formula, symmetry, system, functional, volume [Å³ per atom]
ordered Sn0.5Ge0.25Si0.25, C2/m, "(100) biaxial strain, ε = +4.5%", GFN1-xTB (tight binding), 28.8